First-principles data

- BaF₂(110) grown on RbH(100): r2SCAN+rVV10 work of separation per unit area 0.513 J m-2, shortest film–substrate distance 2.78 Å, interface dipole (ID) -0.0337 eV
- SrCl₂(110) grown on KBiS₂(101̄4): r2SCAN+rVV10 work of separation per unit area 0.386 J m-2, shortest film–substrate distance 3.14 Å, interface dipole (ID) 0.272 eV
- Ti₂AlN(0001) grown on hexagonal BN(0001): r2SCAN+rVV10 (remark: this method failed a lab check: work of separation) work of separation per unit area 1.02 J m-2
- Fm-3m Rh(111) on Pm-3m TmTl(111): r2SCAN+rVV10 work of separation per unit area 3.95 J m-2, shortest film–substrate distance 2.57 Å, Φ(Rh) − Φ(TmTl) 2.21 eV
- KCl(100) with a MgF₂(110) overlayer: r2SCAN+rVV10 with HSE06 band edges valence band offset of MgF₂ with respect to KCl -3.47 eV, conduction band offset of MgF₂ with respect to KCl -0.430 eV
- Ca₄Bi₂O(001) with a KBr(100) overlayer: r2SCAN+rVV10 with HSE06 band edges valence band offset of KBr with respect to Ca₄Bi₂O -4.42 eV, conduction band offset of KBr with respect to Ca₄Bi₂O 0.173 eV
- rhombohedral Pt₁₀In₃Sn₃ (R3m): r2SCAN volume per atom 19 Å3/atom
- Zr₃Al₃C₅(0001) grown on ZnO(0001)A: r2SCAN+rVV10 (remark: this method failed a lab check: work of separation) work of separation per unit area 2.81 J m-2
- Zr(0001)/rock salt-type LiF(110): r2SCAN+rVV10 with HSE06 band edges Schottky barrier height for electrons 4.50 eV
- Au(100) grown on ZnGa₂O₄(110), coincidence cell 4: r2SCAN+rVV10 shortest film–substrate distance 2.34 Å, interface dipole (ID) -0.0678 eV
- PbHg3CdZn4Sn3O16 (P1), carriers: electrons: HSE06 with spin-orbit coupling where it matters, at 300 K n-type DOS effective mass md* at the HSE06 level 0.20 mₑ
- InPt on amorphous Al2O3: r2SCAN with HSE06 band edges (remark: a learned potential made the glass; doubtful) Schottky barrier height for holes 4.11 eV
- NaI(100) grown on Cu₂CdSnTe₄(001): r2SCAN+rVV10 work of separation per unit area 0.320 J m-2, shortest film–substrate distance 2.82 Å, interface dipole (ID) -0.575 eV
- CdSe(101̄0) contacted by PtSi: r2SCAN interface energy per unit area 0.949 J m-2
- Cu₂GeSe₃(010) with a NaCl(110) overlayer: r2SCAN+rVV10 with HSE06 band edges valence band offset of NaCl with respect to Cu₂GeSe₃ -3.65 eV, conduction band offset of NaCl with respect to Cu₂GeSe₃ 2.56 eV
- Ti₃AlC(110) grown on rhombohedral Al₂O₃(0001): r2SCAN+rVV10 shortest film–substrate distance 2.17 Å, interface dipole (ID) 1.13 eV
- In₀.₅₆₂₅Al₀.₀₆₂₅Ga₀.₃₇₅As/In₀.₅Al₀.₅As₀.₀₆₂₅P₀.₉₃₇₅ heterojunction grown on InP(001): HSE06 with spin–orbit coupling conduction band offset of In₀.₅Al₀.₅As₀.₀₆₂₅P₀.₉₃₇₅ with respect to In₀.₅₆₂₅Al₀.₀₆₂₅Ga₀.₃₇₅As 0.612 eV, valence band offset of In₀.₅₆₂₅Al₀.₀₆₂₅Ga₀.₃₇₅As with respect to In₀.₅Al₀.₅As₀.₀₆₂₅P₀.₉₃₇₅ 0.493 eV, calculated energy gap of In₀.₅₆₂₅Al₀.₀₆₂₅Ga₀.₃₇₅As 0.691 eV, calculated energy gap of In₀.₅Al₀.₅As₀.₀₆₂₅P₀.₉₃₇₅ 1.80 eV
- Ba₂ZrO₄(001) with an AgBr(100) overlayer: r2SCAN+rVV10 with HSE06 band edges valence band offset of AgBr with respect to Ba₂ZrO₄ 1.59 eV, conduction band offset of AgBr with respect to Ba₂ZrO₄ -1.08 eV
- monoclinic HfO₂(111̄) grown on ZrSe₃(101): r2SCAN+rVV10 work of separation per unit area 0.527 J m-2, shortest film–substrate distance 2.09 Å, interface dipole (ID) -0.181 eV
- monolayer MoS2 on Pt(111): r2SCAN+rVV10 work of separation without relaxation 1.10 J m-2, monolayer–substrate separation 2.39 Å, work function Φ of the contact 5.85 eV, vacuum level change (sheet-covered minus bare surface) -0.760 eV
- LaSeF(101̄0) with a t-ZrO₂(001) overlayer: r2SCAN+rVV10 with HSE06 band edges valence band offset of ZrO₂ with respect to LaSeF -2.41 eV, conduction band offset of ZrO₂ with respect to LaSeF 0.836 eV
- Ba₂CaWO₆(001) with an orthorhombic perovskite BaTiO₃(100) overlayer: r2SCAN+rVV10 with HSE06 band edges valence band offset of BaTiO₃ with respect to Ba₂CaWO₆ 0.405 eV, conduction band offset of BaTiO₃ with respect to Ba₂CaWO₆ -0.325 eV
- Fm-3m DyH2(111) on F-43m SiGe(110): r2SCAN+rVV10 (remark: this method failed a lab check: work of separation) work of separation per unit area 1.94 J m-2
- MoSi₂(001) grown on BP(100): r2SCAN+rVV10 shortest film–substrate distance 1.97 Å